DFT results

a single Pt adatom on Cu(100) under 1.5% of biaxial tension / transition-state theory on PBEsol with r2SCAN+rVV10's prefactor (remark: not checked against measurements) / per-path rate constant for hopping in the lowest-barrier direction at 25 °C: 2.1e-06 s⁻¹ / per-path rate constant for hopping in the lowest-barrier direction at 100 °C: 0.0089 s⁻¹ / per-path rate constant for hopping in the lowest-barrier direction at 250 °C: 130 s⁻¹ / per-path rate constant for hopping in the lowest-barrier direction at 400 °C: 25000 s⁻¹
single Mo adatom on the W(110) surface alloy with 25 at.% Co in the outermost layer / transition-state theory on PBEsol (remark: not checked against measurements; the added element's arrangement is assumed) / per-path rate constant for hopping in the lowest-barrier direction at 25 °C: 9.2e-12 s⁻¹ / per-path rate constant for hopping in the lowest-barrier direction at 100 °C: 5e-07 s⁻¹ / per-path rate constant for hopping in the lowest-barrier direction at 250 °C: 0.12 s⁻¹ / per-path rate constant for hopping in the lowest-barrier direction at 400 °C: 120 s⁻¹
single Cu adatom on uncoated RuAl(110) / transition-state theory on r2SCAN+rVV10 with rev-vdW-DF2's prefactor (remark: this method missed its lab check on barriers; the program warned about an electronic state; the slab's magnetism may be an artefact) / per-path rate constant for hopping in the lowest-barrier direction at 25 °C: 410000 s⁻¹ / per-path rate constant for hopping in the lowest-barrier direction at 100 °C: 7.6e+06 s⁻¹ / per-path rate constant for hopping in the lowest-barrier direction at 250 °C: 2.1e+08 s⁻¹ / per-path rate constant for hopping in the lowest-barrier direction at 400 °C: 1.3e+09 s⁻¹
single Ru adatom on Ta(110) covered by one pseudomorphic Mo layer / transition-state theory on PBEsol with r2SCAN+rVV10's prefactor (remark: not checked against measurements; the added element's arrangement is assumed) / per-path rate constant for hopping in the lowest-barrier direction at 25 °C: 0.10 s⁻¹ / per-path rate constant for hopping in the lowest-barrier direction at 100 °C: 50 s⁻¹ / per-path rate constant for hopping in the lowest-barrier direction at 250 °C: 59000 s⁻¹ / per-path rate constant for hopping in the lowest-barrier direction at 400 °C: 3e+06 s⁻¹